Simulation summary

Within DFT (PBEsol), MnNb2O6 in P42/mnm, #136 (uniaxial strain ε = -1.6% along [110]) is found to have a calculated band gap of 0.29 eV.

NbW2CN2 in P-6m2, #187 (uniaxial strain ε = -2.4% along [0001]) was studied in DFT (LDA), where its calculated band gap equals 0.00 eV.

Within GW (G0W0 from PBE), CuAu-ordered GaAlAs2 in P-4m2, #115 is found to have a calculated band gap of 1.35 eV.

Within GW (G0W0 from PBE), K2NaCl3 in I4/mmm, #139 (-3% equibiaxial strain in (001)) is found to have a calculated band gap of 7.84 eV.

Measurements on NbCl5 (C2/m) find a band gap of 2.7 eV. Within PBE+D3(BJ), NbCl5 in P21/c, #14 is found to have a calculated band gap of 2.11 eV.

Ga2YB3As6 in P3m1, #156 (keeping the Ga2InB3As6 lattice) was studied in DFT (LDA), where its calculated band gap equals 0.00 eV.

AlNbO4 in P-4m2, #115 (under 4 GPa pressure) was studied in optB88-vdW, where its calculated band gap equals 2.24 eV.

Within RPBE, LuRhCo in Imma, #74 (+3% equibiaxial strain in (001)) is found to have a calculated band gap of 0.00 eV.